First-principles data

| Formula | Space group | System | Method | Remark | Result |
|---|---|---|---|---|---|
| CH3CHC adsorbed on Si-terminated ZrSi2(021) (axes c < a < b) | - | - | rev-vdW-DF2 | this method missed its lab check | formation energy referenced to gas-phase CH4 and H2 2.61 eV |
| amorphous HfO2 on amorphous In3GaZn2O8 | - | model's only O atom bonded to two Ga and two In in the amorphous In3GaZn2O8 in a stack | PBEsol on HSE06 geometries | atoms' shifts narrowly missed their lab check; one small model of the interface | initial-state ΔEB(O 1s) relative to the mean EB inside amorphous In3GaZn2O8 -0.16 eV |
| the transition state of the gas-phase oxidative addition Ru(C2H5)Cp(CO) + CH4 → RuH(C2H5)(CH3)Cp(CO) | - | singlet path, step 2 of 2 | ωB97X-D3(BJ) | - | magnitude of ν_imag 696 cm^-1; overall charge on the first reactant's atoms by Hirshfeld (stockholder) partitioning 0.08 e |
| a-MoO3 with 4.1 OH/nm² (Mo native oxide model) | - | reaction MoCl5 → MoCl4* + Cl* at a full inhibitor layer of ethanol (bound by EtOH + OH* → C2H5O* + H2O; 3.4 per nm²), less one molecule per cell,, A = 1.46 nm² per cell | HSE06-D3(BJ)//r2SCAN+rVV10 | not checked against measurements; from a constrained structure, not a true saddle; one patch of a glass that a learned potential made; the top may be a constrained point on the way into the layer | transition-state energy referenced to the reactants at infinite separation -0.82 eV; change in transition-state energy due to the inhibitor (inhibited − uninhibited, most favorable site on each) -0.40 eV |
| RhAl | Pm-3m, no. 221 | interstitial fluorine diffusion, P_HF = P_H2 = 1 bar, hypothetical dilute solution with compound formation suppressed | RPBE + harmonic transition-state theory on rescaled r2SCAN geometries and vibrations | not checked against measurements | log₁₀[Φ/(atoms m⁻¹ s⁻¹)] at 100 °C -39.8; log₁₀[Φ/(atoms m⁻¹ s⁻¹)] at 400 °C -14.1; log₁₀[Φ/(atoms m⁻¹ s⁻¹)] at 800 °C -2.1 |
| α-quartz SiO2 | P3221 | Se on O's site, net spin 1 μB at charge +1 and 0 μB at charge 0 | DFT-HSE06 | - | (+/0) thermodynamic transition level above the valence band edge 2.12 eV; (+/0) thermodynamic transition level below the conduction band edge 5.70 eV |
| CaTiO3 (perovskite, 8 f.u. cell, 1 La in place of Ca, 1 Ga in place of Ti) | - | stress-free P1 structure, one SQS configuration, axes of the pseudocubic cell with a ≤ b ≤ c | DFT-PBEsol | not checked against measurements; the cell is polar, so this may be a frozen ferroelectric's response; includes local shifts around the defects | formal-charge ionic polarization 4.7 μC/cm² |
| ZrO2:Si (Pca2₁, Si on 6.25% of cation sites) | - | fully relaxed, one Zr30Si2O64 special quasirandom structure (SQS), single-domain, x_1 along the long axis and x_3 along P, with P referenced to fluorite | DFT-r2SCAN | not checked against measurements; the polar phase is strongly distorted | piezoelectric modulus e33 -1.60 C/m2; piezoelectric modulus e31 -1.98 C/m2; piezoelectric modulus e32 -1.64 C/m2; piezoelectric modulus e15 -0.37 C/m2; piezoelectric modulus e24 0.79 C/m2 |
| non-crystalline In–Ga–Zn oxide with [In]:[Ga]:[Zn] = 3:1:1 | - | O atom (bonded to 2 In and 1 Zn at 1.95 to 2.12 Å), no defects, quench #4 | r2SCAN with semicore states | such values missed their lab check; a learned potential made the glass | ¹⁷O quadrupole coupling constant (C_Q) 5.04 MHz |
| N dopant at the O site of amorphous Ga-Zn-O with cation ratio Ga:Zn = 1:5 | - | on O site, pre-defect bond distances to Ga/Zn/Zn = 1.81/1.86/1.92 Å | DFT-HSE06 | a learned potential made the glass; not checked against measurements, and a related check on crystals missed; the RPA puts such levels lower in energy; one site in one model; includes a lasting rearrangement of the glass | (+/−) thermodynamic transition level below the conduction band edge 0.50 eV |
| GeH2/Cu(111), clean surface | - | coverage 1.14 per nm², reacted: split into Ge (on Cu) and 2 × H (on Cu), 2 Ge-H bonds opened | RPBE | the same calculation in r2SCAN+rVV10 missed its lab check; other products may be lower | reaction energy for chemisorption from the gas, with reaction at the surface (negative = exothermic) -2.10 eV |
| α-Si3N4 | P31c | Ir on Si's site, on the 6c site with 4 N neighbours at a mean 1.74 Å | r2SCAN with HSE06 band edges | such peaks were too low in GaN | PL peak position for radiative hole capture by the -1 charge state 2.56 eV |
| non-crystalline In–Ga–Zn oxide with [In]:[Ga]:[Zn] = 2:2:1 | - | O atom (bonded to 1 In, 2 Ga and 1 Zn at 1.82 to 2.25 Å), no defects, quench #7 | DFT-r2SCAN | such values missed their lab check; a learned potential made the glass | ¹⁷O quadrupole coupling constant (C_Q) 3.85 MHz; quadrupole asymmetry parameter η 0.69 |
| electron-impact fragmentation of SbOBr2 gas into the cation SbBr2⁺ and the atomic anion O⁻ | - | - | CCSD(T)//ωB97X-D3(BJ) | not checked against measurements | thermodynamic threshold (T = 0 K) 9.59 eV |
| MeNH2 adsorbed on bare Ir(111) | - | coverage 0.98 per nm², intact | r2SCAN+rVV10 | - | energy cost of deforming the surface to its adsorbed geometry 0.07 eV; adsorbate contribution to the deformation energy 0.03 eV; interaction energy between the distorted adsorbate and distorted surface -1.76 eV; non-local dispersion part of the adsorption energy -0.31 eV |
| hydroxylated anatase TiO2(001), with 4.7 terminal OH per nm² | - | reaction O-H* + (O)2TiCl2* → (O)3TiCl* + HCl (later ligand exchange; following O-H* + TiCl4 → O-TiCl3* + HCl and then O-H* + O-TiCl3* → (O)2TiCl2* + HCl; the grafted Ti is bonded to two O of the surface), 1.28 nm² cell | r2SCAN+rVV10 | not checked against measurements; may be largely strain | reaction energy with products at infinite separation 1.06 eV; energy of reaction to the adsorbed products (desorption not included) 0.75 eV; E_des of the gaseous product 0.31 eV |
| wurtzite-type GaN with calcium substituted on 25% and silicon on 25% of the cation sites | - | zero external stress, single Ga24Ca12Si12N48 SQS cell, lowest-lying free (unconstrained) switching path found, 48-f.u. cell | r2SCAN+rVV10 | not checked against measurements | ferroelectric switching barrier 57.9 meV per formula unit |
| wurtzite ZnO doped with 4.17% Mg on the cation sites | - | fully relaxed, single Zn46Mg2O48 SQS, single domain | r2SCAN+rVV10 | not checked against measurements | elastic constant C11 211 GPa; elastic constant C12 133 GPa; elastic constant C13 117 GPa; elastic constant C33 220 GPa; elastic constant C44 37 GPa |
| reaction HF + SiF3(SiH3) → SiF4 + SiH4 in aqueous solution | - | solutes in molecular (undissociated) form, 1 M in pure water, implicit solvation only | DLPNO-CCSD(T)/CBS//B3LYP-D4 plus ωB97M-V/SMD solvation | checked against only a few measurements; the continuum hydrates HF too weakly | G(products) − G(reactants) at 25 °C -133.4 kJ mol⁻¹ |
| non-crystalline In–Ga–Zn oxide with [In]:[Ga]:[Zn] = 1:3:6 | - | O atom (bonded to 1 In, 1 Ga and 1 Zn; 3.44 Å from the defect) at an O vacancy holding one H (charge -1; as H on metal; the missing O was bonded to 1 In, 1 Ga and 1 Zn; nearest metals Ga at 2.1 Å, Zn at 2.3 Å, Zn at 3.1 Å, In at 3.4 Å and Zn at 3.5 Å) | HSE06 on r2SCAN geometries | such values missed their lab check; a learned potential made the glass; it may ionize in a larger cell; metals trap two of the electrons, and in HSE06 such forms are almost never as stable as charge +1 | ¹⁷O quadrupole coupling constant (C_Q) 5.54 MHz |
| H-covered Si(001)-2×1 | - | band of the scissor of GeH2 bonded to two Si (one mode per cell) at the reacting site before the step H* + H* → H2(g) (with both atoms from the first of two neighbouring top atoms that aren't dimerised (SiH-H and GeH-H); each site atom also has an outer H), 2.4 nm² cell | DFT-PBEsol | not checked against measurements; rough, from few k-points | per-cell infrared absorption intensity summed over x and y in the surface plane 13 km/mol |
| IrAl | Pm-3m, no. 221 | P(i), energetically preferred site, P with 2 Al and 4 Ir neighbors | DFT-r2SCAN | the real crystal is probably full of vacancies, unlike this ideal one | Bader charge on P -0.99 e; Bader atomic volume of phosphorus 14.0 Å^3 |
| a-InGaO (In:Ga = 1:5) | - | O atom (bonded to 2 In and 2 Ga; to 1 In and 2 Ga without the defect; 3.98 Å from the defect) at an O vacancy holding two H (charge +2; as one H on metal and a hydroxyl; the missing O was bonded to 3 Ga; nearest metals Ga at 2.0 Å, Ga at 2.2 Å, Ga at 2.6 Å, Ga at 3.2 Å and Ga at 3.4 Å) | DFT-r2SCAN | such values missed their lab check; a learned potential made the glass; the sign means little, as η is near 1 | ¹⁷O quadrupole coupling constant (C_Q) -2.06 MHz; quadrupole asymmetry parameter η 0.98 |
| monoclinic As2Se3 | - | N(i), μi = μi(pure element) for every species | rev-vdW-DF2 with HSE06 band edges | a lower state may be missing; not checked against measurements | energy of defect formation with the Fermi level at the gap centre 1.79 eV; favored charge state for the Fermi level at the gap center -1 e |
| Mo3Si | Pm-3n, no. 223 | randomly distributed substitutional Mo on Si sites, 12.0 defects per 100 lattice sites, i.e. 48% of the Si sublattice | DFT-PBEsol | - | shortest Si–Si distance 4.20 Å; d_min(Si–Mo) 2.70 Å; shortest Mo–Mo distance 2.42 Å |
| wurtzite-type ZnO with lithium substituted on 25% and boron on 25% of the cation sites | - | no applied stress, one SQS realization with cell contents Zn24Li12B12O48 | DFT-PBEsol | not checked against measurements | ε⊥(0) relative to c at fixed strain 8.79; clamped static relative permittivity along the c axis 11.35 |
| an isolated pair of neutral Nb and Ba atoms | - | lowest electronic state found, relative to the separate atoms | scalar-relativistic CCSD(T) | not checked against measurements | potential energy of interaction with the atoms 0.9 Å apart 416.9 eV; potential energy of interaction with the atoms 1 Å apart 275.9 eV; potential energy of interaction with the atoms 1.1 Å apart 184.4 eV; potential energy of interaction with the atoms 1.2 Å apart 124.0 eV; potential energy of interaction with the atoms 1.3 Å apart 83.49 eV; potential energy of interaction with the atoms 1.4 Å apart 55.40 eV |
| the Al adatom on Al/Ru-terminated Os2Al3-type Ru2Al3(110) | - | ideal cut | r2SCAN + transition-state theory with r2SCAN vibrations | this method missed its lab check on pure metals' adatoms; a lower path may exist; this ideal face wouldn't be stable in equilibrium; uses lower magnetic states in which it wasn't relaxed | log10 of the defect diffusivity perpendicular to [-110] in cm²/s at 300 °C -22.4 |
| amorphous WO3 with 4.1 × 10¹⁴ OH/cm² (model of W native oxide) | - | reaction [C4H12NSi]H* + Hf(NMe2)4 → [C4H12NSi]Hf(NMe2)3* + HNMe2 (Hf(NMe2)4 = tetrakis(dimethylamido)hafnium) at a full inhibitor layer of bis(dimethylamino)dimethylsilane (bound by SiMe2(NMe2)2 + 2 H* → SiC4H13N* + C2H7N; 2.0 per nm²), less one molecule per cell,, cell footprint 1.46 nm², gas pressure set to 10 Pa | transition-state theory on rev-vdW-DF2//r2SCAN+rVV10 | not checked against measurements; one patch of a glass that a learned potential made; with estimated vibrations | log10 of the site-normalized net reaction rate in s⁻¹ at 150 °C, with competing channels neglected -5.8; log10 of the site-normalized net reaction rate in s⁻¹ at 250 °C, with competing channels neglected -5.4; log10 of the site-normalized net reaction rate in s⁻¹ at 350 °C, with competing channels neglected -5.2 |
| diamond (C) | - | Br(C), net charge +1 e | DFT-PBEsol | from a small supercell, whose images affect the defect strongly; the force constants are rough | Br–C bond-stretching stiffness for each of the 3 C atoms closest to Br 11.2 eV/Å²; spring constant along the line from bromine to the 4th closest carbon atom 6.0 eV/Å² |
| free pair of neutral vanadium and gallium atoms | - | lowest state found, E_int/Vnn, with Vnn the nuclear repulsion energy | scalar-relativistic r2SCAN | not checked against measurements | V(r)/[Z₁Z₂e²/(4πε₀r)] at a separation of 0.6 Å 0.0375; V(r)/[Z₁Z₂e²/(4πε₀r)] at a separation of 0.7 Å 0.0255; V(r)/[Z₁Z₂e²/(4πε₀r)] at a separation of 0.8 Å 0.0181 |
| GaN | P63mc, no. 186 | 1/3[-12-10](10-10) slip, interplanar spacing 1.84 Å at the slip plane | DFT-r2SCAN | not checked against measurements | γ_usf with in-plane atomic positions held fixed and relaxation along the plane normal 2539 mJ/m²; position of the unstable stacking fault as a fraction of the slip vector (normal relaxation only) 0.5; peak restoring shear stress from the GSFE curve, normal-only relaxation 26.19 GPa |